First-principles data

Formula  Space group  System  Theory  Calculated min. direct gap [eV]
Ge3Si5  Amm2  -1% biaxial strain in the (100) plane  HSE06@PBE  1.010